Computed values

| crystal | space group | system | theory | remark | result | measured |
|---|---|---|---|---|---|---|
| InGa<sub>3</sub>P<sub>4</sub> | Cm | +2.4% biaxial strain parallel to (100) | DFT (LDA) | - | calculated lowest direct band-gap energy E<sub>dir</sub> 0.747 eV | - |
| LaLuAl<sub>2</sub>O<sub>6</sub> | R32 | - | SevenNet-l3i5 (machine-learned potential) | - | enthalpy of formation -3.29 eV atom⁻¹ | - |
| Cd<sub>2</sub>ZnSSe<sub>2</sub> | I-4m2 | - | MACE-MPA-0 (machine-learned potential) | - | V/N 26.7 Å^3/atom | - |
| TaNbC | P2/m | - | SCAN | doubtful: it includes the strain energy of another functional's geometry | enthalpy of formation -0.62 eV atom⁻¹ | - |
| PbSi<sub>5</sub> | P3m1 | +2.4% [0001] uniaxial strain | DFT-PBEsol | - | electronic density of states near the Fermi level (within about 0.2 eV) 0.190 states/eV per atom; strain energy E<sub>s</sub> 4.792 meV per atom; longitudinal stress in uniaxial tension (+) or compression (−) 2.524 GPa | - |
| Ta<sub>3</sub>NbN<sub>4</sub>O<sub>4</sub> | Cm | - | DFT-r2SCAN | - | V/N 13.5 Å^3/atom | - |
| HfZr<sub>2</sub>CN<sub>2</sub> | C2 | - | PET-OMat-S (machine-learned potential) | - | V/N 12.3 Å^3/atom | - |
| cubic BaTiO3 | Pm-3m | at 4 GPa | DFT-r2SCAN | - | calculated band gap 2.23 eV | BaTiO3 (Pm-3m) at ambient pressure: band gap = 3.41 eV (thermal gap from high-temperature equilibrium conductivity (above 600 C), conductivity minimum vs PO2) |
| Na2AlInSi4O12 | C2 | -1.2% biaxial strain in the (001) plane | DFT-PBE | - | m<sub>e</sub>* 0.44 mₑ | - |
| Pd<sub>5</sub>TlSe | P4/mmm | lattice fixed to that of Pd<sub>5</sub>CaSe | MACE-MPA-0 (machine-learned potential) | without LO-TO splitting | highest phonon wavenumber at q = 0 (without LO–TO splitting) 159 cm-1 | - |
| Cs<sub>2</sub>RbGe<sub>3</sub>I<sub>9</sub> | P-3m1 | lattice fixed to that of Cs<sub>2</sub>RbSn<sub>3</sub>I<sub>9</sub> | DFT-PBE | - | mean distance to the closest neighbouring atom 3.393 Å; average distance from the Ge site to its 6 nearest neighbors 3.138 Å | - |
| ZnTiO<sub>3</sub> | Pna2<sub>1</sub> | - | DFT-r2SCAN | - | V/N 10.0 Å^3/atom | - |